HCOOH/α-cristobalite SiO2(101) with 4.9 F nm⁻², coverage 0.61 per nm², intact by rev-vdW-DF2//r²SCAN+rVV10 (remark: not checked against measurements) → adsorption energy (negative if bound) -0.37 eV
Ti adatom defect in free-standing monolayer phosphorene by dielectric-dependent range-separated hybrid r²SCAN (remark: depends on the cell's size; the same atoms are lower as another defect; such values missed their lab check) → (-/0) acceptor level above the valence band 2.33 eV, (-/0) acceptor level below the conduction band -0.18 eV, defect level ε(0/-1) with respect to the vacuum level -3.43 eV
3-atom platinum cluster on the (111) surface of copper, unreacted with the surface by PBEsol (remark: the same calculation in r2SCAN+rVV10 missed its lab check) → energy of the heaped or upright form less the flat-lying form 1.83 eV
pristine bixbyite In2O3(111) surface, ligand transfer O* + SOCl2 → O-SOCl* + Cl*, which hands Cl to a top In atom (originally bonded to 5 O), 1.78 nm² cell by r²SCAN+rVV10 → qTS(In) of the reacting atom (Bader) 1.93 e, qTS(O) of the reacting atom (Bader) -1.13 e, qTS(S) of the reacting atom (Bader) 1.84 e, qTS(Cl) of the reacting atom (Bader) -0.56 e
a-Al2O3/a-SiO2 stack, Al atom (bonded to 4 O at 1.74 to 1.82 Å; 2.5 Å from the defect's centre; 0.1 Å into the amorphous Al2O3 from the interface) at interstitial H (charge +1; 1.9 Å into the amorphous SiO2 from the interface) in a stack by HSE06 (remark: one small model of the interface) → Al IAO charge (ground state) 1.44 e
gas-phase reaction Zn(OiPr)2 + HF → ZnF(OiPr) + iPrOH by transition-state theory on ωB97M-V//PBE0-D3(BJ) (remark: not checked against measurements; the saddle lies below the separated products; the reactants first form a complex; the barrier from the reactants' complex may be much higher; at the collision or kT/h limit) → log10 of the effective first-order rate constant in s⁻¹ for 100 Pa of coreactant at 300 °C 6.9
Si (elemental silicon), V_Si, charge +2, no free-carrier scattering by HSE06 (partly with r²SCAN force constants) + T-matrix and Boltzmann transport (remark: the same calculation in r2SCAN missed its lab check on dopants that give free carriers; the change in the bonds probably reaches beyond the atoms calculated; from a small supercell, whose images affect the defect strongly; a lower structure may have been missed; this charge state may not be the stable one; rough, as an atom is too loosely held to be harmonic) → phononic thermal conductivity at 300 K with 1 × 10¹⁷ defects per cubic centimeter 171 W/(m·K), κ_lat(300 K) at a defect concentration of 1×10¹⁸ cm⁻³ 156 W/(m·K), phonon thermal conductivity at 300 K and a defect density of 1 × 10¹⁹ cm⁻³ 113 W/(m·K), phononic thermal conductivity at 300 K with 1 × 10²⁰ defects per cubic centimeter 48.6 W/(m·K)
Sn_Si in NiSi2(111) (Si termination, depth 4.6 Å) by r²SCAN+rVV10 on rescaled rev-vdW-DF2 geometries (remark: the same calculation in rev-vdW-DF2 missed its lab check on pure metals) → Sn-for-Si substitution energy vs. α-Sn(s) and Si(s) 1.40 eV
hexagonal La2O3 in P-3m1, Gd on La's site by DD-RSH-CAM (remark: this charge state isn't settled) → d_min(Gd–O), q = -2 2.23 angstrom, Δr(Gd) from the lattice site, q = -2 0.09 angstrom
gas-phase oxidative addition CoCp(CO) + CH3CH2I → Co(C2H5)CpI(CO) by transition-state theory with Eckart tunneling on ωB97M-V//ωB97X-D3(BJ) (remark: this method missed its lab check on rates; needs a change of spin, so may be far slower; may be far slower at low pressure; backside and radical paths weren't searched) → log10 of the per-collision reaction efficiency for the triplet channel at 100 °C in the high-pressure limit -13.4, log10 of the per-collision reaction efficiency for the triplet channel at 200 °C in the high-pressure limit -11.7, log10 of the per-collision reaction efficiency for the triplet channel at 300 °C in the high-pressure limit -10.5, log10 of the per-collision reaction efficiency for the triplet channel at 400 °C in the high-pressure limit -9.7
reaction NiCp2(g) + 2 SiH3Cl(g) → NiSi(s) + 2 CpH(g) + SiCl2(g) + 2 H2(g) by rev-vdW-DF2 (remark: this method missed its lab check, putting depositions too far uphill) → electronic reaction energy ΔEr -0.81 eV, reaction free energy at 200 °C with each gas at 1 bar -2.01 eV, reaction free energy at 300 °C with each gas at 1 bar -2.26 eV, reaction free energy at 400 °C with each gas at 1 bar -2.50 eV
Rh (elemental rhodium) in Fm-3m, under a constant hydrostatic pressure of 4 GPa, in tension along [100], other stresses relaxed, stress and strain counted from the hydrostatic state by PBEsol (remark: past the first instability in r2SCAN) → true stress at 12.5% elongation 33.9 GPa, true stress at 15% elongation 36.4 GPa, true stress at 17.5% elongation 38.2 GPa, true stress at 20% elongation 39.5 GPa, true stress at 22.5% elongation 40.8 GPa, true stress at 25% elongation 42.0 GPa